Computed values

alpha-quartz silica [No. 154], B at an interstitial site, charge +3, C2 symmetry, local vibrational mode: the 2nd highest of 4, in a phonon gap; r2SCAN (remark: its lab check passed, but had no case like this); Δω_harm (¹¹B→¹⁰B at defect B): 8.4 cm-1
loss of one Cl atom from adsorbed SiH₂Cl₂ to the Co(0001) surface, leaving SiH₂Cl* and Cl*; rev-vdW-DF2 (remark: this method missed its lab check; it probably has a faster way to split; only an estimate, as no saddle converged; a reactant or product has no intact minimum); transition-state energy referenced to the vapour-phase reactant: -0.27 eV
amorphous In-Ga-Zn oxide (In:Ga:Zn = 1:1:2), In atom (neighbours O at 2.01, 2.11, 2.20, 2.25 and 2.26 Å; nearest metal Zn at 2.96 Å; 2.32 Å from the defect) at an O vacancy (charge +1; the missing O was bonded to 1 In, 1 Ga and 2 Zn; nearest metals Zn at 1.7 Å, Zn at 2.0 Å, In at 2.3 Å, Ga at 2.9 Å and Ga at 3.7 Å); HSE06 on r²SCAN geometries (remark: a learned potential made the glass; this form is never the stable one in HSE06); site-projected s spin magnetisation (PAW sphere): 0.004 electrons; p spin population ρ_p inside the atom's PAW sphere: 0.009 electrons; atomic d spin population ρ_d within the PAW radius: 0.007 electrons
fluorine substituting for oxygen in amorphous indium gallium oxide with In:Ga = 1:5, at the position of a host O atom formerly bound to Ga (1.83 Å), Ga (1.95 Å) and Ga (1.95 Å); DD-PBE0 (remark: a learned potential made the glass; not checked against measurements; one site in one model); reaction energy ΔE for V_O (charge 0) + ½F₂ → filled site (charge +1) with E_F at the conduction band minimum (negative if favourable): -4.44 eV; reaction energy ΔE for V_O (charge +2) + ½F₂ → filled site (charge +1) with E_F at the conduction band minimum (negative if favourable): -5.36 eV